When the gas-phase ligand exchange SiH(CH3)2(N(CH3)2) + Al(CH3)3 → Si(CH3)3(N(CH3)2) + AlH(CH3)2 is calculated with r2SCAN-D4//ωB97X-D3(BJ) (remark: not checked against measurements), the activation enthalpy ΔH‡ at 298 K for the singlet pathway from isolated reactants is 58.6 kJ/mol.
When the gas-phase protolysis Mo(OH)2Cl3 + H2O → Mo(OH)3Cl2 + HCl is calculated with PBE0-D3(BJ)//ωB97X-D3(BJ) (remark: the same calculation in ωB97M-V missed its lab check on activation energies; the saddle lies below the separated products), the doublet TS enthalpy relative to isolated reactants (T = 298 K) is 5.5 kJ/mol.
We ran PBE0-D3(BJ)//ωB97X-D3(BJ) on the gas-phase protolysis Ru(Me-amd)2(CO)2 + H2O2 → Ru(Me-amd)(OOH)(CO)2 + HMe-amd (HMe-amd: N,N'-dimethylacetamidine, Me-amd: N,N'-dimethylacetamidinate) (remark: the same calculation in ωB97M-V missed its lab check on activation energies; the saddle lies below the separated products) and found that its activation enthalpy ΔH‡ at 298 K for the singlet pathway from isolated reactants is 22.5 kJ/mol.
We ran ωB97M-V//ωB97X-D3(BJ) on the gas-phase oxidative addition Pt(acac)2 + N2H4 → Pt(acac)2(NH2)2 (acac: acetylacetonate) (remark: this method missed its lab check on activation energies; spin-contaminated) and found that its activation enthalpy ΔH‡ at 298 K for the singlet pathway from isolated reactants is 240.3 kJ/mol.